B2NAs (Cmm2), on the lattice of B2NP
functional: PBE+D3(BJ)
density of states within about 0.2 eV of the Fermi energy: 0.044 states/eV per atom

Pb2ZnS2Se (Cm)
functional: SCAN
remark: doubtful: the cell's symmetry or starting geometry may have kept it from a lower structure
computed minimum direct band gap: 0.853 eV

tetragonal TiMoAl6 (P4/mmm, tetragonal), -1% [001] uniaxial strain
functional: PBE
cell length a: 3.820 Å
unit-cell edge length c: 8.399 Å
ρ: 4.141 g/cc
mean nearest-neighbour distance: 2.701 Å
shortest center-to-vertex distance in the Al coordination polyhedron: 2.701 Å
longest Al–neighbour distance in the first coordination sphere: 2.848 Å

tetragonal Mg5S4Se (I-4m2, tetragonal)
functional: PBEsol
average electron effective mass: 0.24 m0